AlCu2Ag (Ama2)
functional: hybrid DFT (HSE06)
calculated band-gap energy: 0.00 eV

ScB3N4 (P-43m)
functional: PET-OMAD-S (machine-learned potential)
remark: without LO-TO splitting
highest optical phonon frequency at Γ: 1004 cm⁻¹

Sr2ZnO3 (Pnma), -1% biaxial strain in the (100) plane
functional: DFT (r2SCAN)
longest O bond length in the first coordination shell: 2.013 Å
strain perpendicular to the (100) plane: 0.878 %

Hf3Ge3N8 (R-3m), +3% biaxial strain in the (11-20) plane, other dimensions held
functional: DFT-PBEsol
remark: without LO-TO splitting
highest optical phonon frequency at Γ: 787 cm⁻¹